First-principles data

Crystal  Method  Remark  Activation barrier from the adsorbed reactant [eV]
dissociation step *SiH₂OH → *SiH₂ + *OH on the (321) facet of Mo  r2SCAN+rVV10//rev-vdW-DF2  the same calculation in rev-vdW-DF2 missed its lab check  0.49
dissociation step *Ru(C₂H₅)(CO) → *Ru(C₂H₅) + *CO on the (101̄1) facet of Ru  RPBE//rev-vdW-DF2  the top lies below the separated reactants or products  -0.12